Simulation summary

* reaction Al(hfac)(CH3)* → Al(hfac)* + CH3* on Ru(0001), hfac: hexafluoroacetylacetonate: rev-vdW-DF2 (remark: this method puts whole depositions too far uphill) reaction energy (each species adsorbed separately) 0.13 eV
* uncovered Mo(110) surface, reaction C5H5* → C5H4* + H* (ligand's decomposition on a metal; following CpH → C5H5* + H), 1.12 nm² cell: RPBE//r²SCAN+rVV10 (remark: not checked against measurements) reaction energy 0.03 eV, reaction energy (to the product, at the best site found) -0.22 eV